DFT results

SnS2(121) slab [Imma, #74] by r²SCAN+rVV10 → surface energy per unit area 0.3 J m-2
RbAgF4 [I4/mcm], (100) surface by r²SCAN+rVV10 → surface energy per unit area 0.3 J m-2
Li7Zn4InSi4S16(111) slab [P2, #3] by r²SCAN (remark: perhaps lowered by a distortion) → surface energy per unit area 0.3 J m-2
NaCrF6(011) slab [Pnma, #62] by r²SCAN+U+rVV10 → surface energy per unit area 0.3 J m-2
NaFePt2(001) slab [Pnma, #62] by r²SCAN → surface energy per unit area 1.1 J m-2
PrCuS2(111) slab [P21/c, #14] by r²SCAN → surface energy per unit area 0.6 J m-2
Ga3BAs4 [Pmn21], (230) surface by r²SCAN → surface energy per unit area 0.7 J m-2
Zr16Cd5Ga5N8(0001) slab [R3m, #160] by r²SCAN → surface energy per unit area 0.9 J m-2
Mo2P(012) slab [Pnma, #62] by r²SCAN → surface energy per unit area 1.9 J m-2
Cu3TiO4 [P2/m], (11-1) surface by r²SCAN+U → surface energy per unit area 0.7 J m-2
Fe6AlGe(001) slab [P4/mmm, #123] by r²SCAN → surface energy per unit area 2.1 J m-2
Ta2SiC [P63/mmc], (10-12) surface by r²SCAN → surface energy per unit area 2.5 J m-2
AuAl(31-2) slab [C2/m, #12] by r²SCAN → surface energy per unit area 1.0 J m-2
HgSi2O4(101) slab [Imma, #74] by r²SCAN (remark: may be polar) → surface energy per unit area 1.1 J m-2
C40 TiSi2(10-11) slab [P6222, #180] by r²SCAN → surface energy per unit area 1.6 J m-2
CsAg7Bi8F32 [I4/mmm], (101) surface by r²SCAN → surface energy per unit area 0.3 J m-2